Q: What does WC give for HfMnRhNi (space group F-43m)?
A: The net magnetization is 1.07 Bohr magnetons per atom.

Q: What does GGA-PBEsol give for IrCo<sub>5</sub>Ag<sub>2</sub> (space group Amm2) (+1% [001] uniaxial strain)?
A: The net magnetization is 1.22 Bohr magnetons per atom.

Q: What does GGA-PBEsol give for MnRh<sub>2</sub>Pd<sub>6</sub> (space group C2/m) (remark: not the ground state)?
A: The net magnetization is 0.39 Bohr magnetons per atom.

Task: estimate the LDA result for MnCo<sub>2</sub>Pd<sub>5</sub> (space group Cmmm).
Answer: net magnetization 1.13 Bohr magnetons per atom

Q: What does LDA give for VMoS2Te2 (space group R3m)?
A: The net magnetization is 0.12 Bohr magnetons per atom.

Task: estimate the GGA-PBEsol result for Sr<sub>3</sub>TiFe<sub>2</sub>O<sub>9</sub> (space group P4/mmm).
Answer: net magnetization 0.44 Bohr magnetons per atom

Task: estimate the HSE06 result for Y2CoCuO6 (space group R-3).
Answer: net magnetization 0.20 Bohr magnetons per atom

Q: What does SCAN give for HfTa2TiO8 (space group P2/m)?
A: The net magnetization is 0.16 Bohr magnetons per atom.

Q: What does r²SCAN give for NiCo<sub>6</sub>Ge (space group P-6m2) (-1.5% (0001) biaxial strain)?
A: The net magnetization is 1.34 Bohr magnetons per atom.

Task: estimate the GGA-PBEsol result for Mn<sub>3</sub>Pt<sub>7</sub> (space group C2/m) (ferromagnetic order).
Answer: net magnetization 1.21 Bohr magnetons per atom

Task: estimate the r²SCAN result for Ti<sub>2</sub>FeAuCo<sub>2</sub>Al<sub>2</sub> (space group P-4m2) (-0.75% (001) biaxial strain).
Answer: net magnetization 0.00 Bohr magnetons per atom

Q: What does r²SCAN give for Sc<sub>4</sub>MnRu (space group Pmmn)?
A: The net magnetization is 0.63 Bohr magnetons per atom.

Task: estimate the HSE06 result for CmPt<sub>2</sub> (space group Fd-3m) (under uniaxial strain of +1% in the [111] direction, other dimensions fixed).
Answer: net magnetization 2.37 Bohr magnetons per atom

Q: What does GGA-PBEsol give for VAu<sub>4</sub> (space group C2/m) (-2.4% (001) biaxial strain)?
A: The net magnetization is 0.00 Bohr magnetons per atom.
Experiment gives unstrained VAu4 (I4/m) a saturation moment per atom of 0.2 μB (0 K, approximate value, ordered alloy).

Task: estimate the PBEsol+SOC result for UPdSb<sub>2</sub> (space group P4/nmm).
Answer: net magnetization 0.00 Bohr magnetons per atom

Q: What does GGA-PBEsol give for CoFe<sub>3</sub>Ni<sub>4</sub> (space group P4/mmm) (under +3% shear between [100] and [001])?
A: The net magnetization is 1.47 Bohr magnetons per atom.

Task: estimate the r²SCAN result for CuCo2Ni (space group I-4m2).
Answer: net magnetization 1.11 Bohr magnetons per atom

Q: What does MS-PBEl give for Cr<sub>3</sub>Co (space group Pm-3n)?
A: The net magnetization is 0.56 Bohr magnetons per atom.

Q: What does HSE06 give for Fe2Co7Pt3 (space group Cm)?
A: The net magnetization is 1.77 Bohr magnetons per atom.

Task: estimate the SCAN result for antiperovskite tetracobalt nitride (under 16 GPa pressure).
Answer: net magnetization 1.31 Bohr magnetons per atom

Q: What does revTPSS give for Na<sub>2</sub>RuBr<sub>6</sub> (space group R-3)?
A: The net magnetization is 0.22 Bohr magnetons per atom.

Task: estimate the HSE12 result for Fe<sub>7</sub>Ir (space group P4/mmm).
Answer: net magnetization 2.74 Bohr magnetons per atom

Q: What does r²SCAN give for Fe<sub>3</sub>RhPt<sub>2</sub> (space group P3m1)?
A: The net magnetization is 1.67 Bohr magnetons per atom.

Q: What does r²SCAN give for MgAg<sub>2</sub>MoSe<sub>4</sub> (space group I-4) (remark: not the ground state)?
A: The net magnetization is 0.25 Bohr magnetons per atom.